Calculated properties

Q: What does SevenNet-0+D3(BJ) (machine-learned potential) give for an As substitutional on O (site 2 of 4) in TiLi2Cs2O4 [No. 2] (on 1 of 16 sublattice sites)?
A: The ΔE_sub is 4.6 eV.

Q: What does rev-vdW-DF2 give for a Hf substitutional on Mo in CrMoV2 [No. 225] (on 1 of 8 sublattice sites) (remark: doubtful: it includes the strain energy of another functional's geometry)?
A: The ΔE_sub is 1.2 eV.

Task: estimate the SevenNet-0 (machine-learned potential) result for a N substitutional on O (site 6 of 6) in Sr2H3B5O11 [No. 5] (on 1 of 22 sublattice sites).
Answer: ΔE_sub 4.9 eV

Q: What does DFT (r2SCAN) give for a Cd substitutional on Mo in Chevrel-phase Mo3Se4 (on 1 of 12 sublattice sites)?
A: The ΔE_sub is 1.7 eV.

Q: What does DFT-LDA give for Sn substituting for As (site 2 of 4) in Ga8P3As4Sb [Pm] (1 in 8) (remark: doubtful: it includes the strain energy of another functional's geometry)?
A: The ΔE_sub is 1.4 eV.

Q: What does DFT (PBEsol) give for a Ge substitutional on Ta in TaBa3NaO6 [No. 167] (on 1 of 4 sublattice sites)?
A: The ΔE_sub is 6.4 eV.

Task: estimate the BLYP result for a P substitutional on Te in RuSeTe [No. 14] (on 1 of 8 sublattice sites) (remark: doubtful: it includes the strain energy of another functional's geometry).
Answer: ΔE_sub 0.2 eV

Task: estimate the optPBE-vdW result for a Ge substitutional on Al (4-fold site) in Al3ZnAg4La2 [No. 21] (on 1 of 9 sublattice sites) (remark: doubtful: it includes the strain energy of another functional's geometry).
Answer: ΔE_sub -0.1 eV

Q: What does DFT (PBEsol) give for an In substitutional on Fe (15-fold site) in Fe5Si3 [No. 193] (on 1 of 20 sublattice sites)?
A: The ΔE_sub is 1.8 eV.

Q: What does r2SCAN+rVV10 give for an As substitutional on S in In2Ag2STe3 [No. 5] (on 1 of 4 sublattice sites)?
A: The ΔE_sub is 1.6 eV.

Task: estimate the DFT-LDA result for a P substitutional on O (next to 3 Ca and 3 Mg) in MgCa2O3 [No. 164] (on 1 of 12 sublattice sites) (remark: doubtful: it includes the strain energy of another functional's geometry).
Answer: ΔE_sub 8.0 eV

Q: What does DFT (r2SCAN) give for a Ti substitutional on Sc in scandium oxyfluoride (ScOF) [No. 70] (on 1 of 8 sublattice sites)?
A: The ΔE_sub is 2.2 eV.

Task: estimate the hybrid DFT (HSE06) result for an As substitutional on Te (next to 3 Cd and 1 Mg) in Cd3Mg3S4Te2 [No. 156] (on 1 of 8 sublattice sites) (remark: doubtful: it includes the strain energy of another functional's geometry).
Answer: ΔE_sub 1.3 eV

Q: What does r2SCAN+D3(BJ)-ATM give for a Sb substitutional on P (4-fold site) in Cu4Sr2GeP3 [No. 115] (on 1 of 12 sublattice sites)?
A: The ΔE_sub is 0.4 eV.

Q: What does hybrid DFT (HSE06) give for a Si substitutional on Ge (site 1 of 3) in SrGe2O5 [No. 2] (on 1 of 8 sublattice sites)?
A: The ΔE_sub is -2.7 eV.

Q: What does MACE-MPA-0 (machine-learned potential) give for a H substitutional on O in rutile lead dioxide (on 1 of 16 sublattice sites)?
A: The ΔE_sub is 1.7 eV.

Q: What does DFT (PBEsol) give for a Nb substitutional on Pt in cooperite (platinum(II) sulfide) (on 1 of 16 sublattice sites) (remark: doubtful)?
A: The ΔE_sub is 0.9 eV.

Q: What does DFT (r2SCAN) give for a Sn substitutional on Al (next to 2 As and 2 Sb) in Al3GaAs3Sb [No. 38] (on 1 of 12 sublattice sites)?
A: The ΔE_sub is 1.7 eV.

Q: What does GAM give for a Ge substitutional on Sb (4-fold site) in Ni4IrCa2Sb3 [No. 21] (on 1 of 9 sublattice sites) (remark: doubtful: it relaxed to a cell whose proportions differ from the given one's by over 8%)?
A: The ΔE_sub is 0.1 eV.

Task: estimate the DFT (r2SCAN) result for a Cr substitutional on Fe in GaFe3 [No. 223] (on 1 of 24 sublattice sites) (remark: doubtful).
Answer: ΔE_sub 0.4 eV

Task: estimate the DFT-LDA result for an In substitutional on Sn (next to 1 Ge, 1 Si and 2 Sn) in ordered Sn0.375Ge0.375Si0.25 [No. 6] (on 1 of 12 sublattice sites) (remark: doubtful: it includes the strain energy of another functional's geometry).
Answer: ΔE_sub 0.1 eV

Q: What does SevenNet-0 (machine-learned potential) give for an Al substitutional on Mg in Co2RhMgC [No. 47] (on 1 of 6 sublattice sites)?
A: The ΔE_sub is -0.5 eV.

Q: What does DFT (r2SCAN) give for a Ta substitutional on Zn in zinc telluride (ZnTe) [No. 216] (on 1 of 16 sublattice sites)?
A: The ΔE_sub is 3.6 eV.

Task: estimate the DFT (r2SCAN) result for a Te substitutional on S (next to 5 Ag) in Ag5LaBa2S6 [No. 12] (on 1 of 12 sublattice sites).
Answer: ΔE_sub 0.6 eV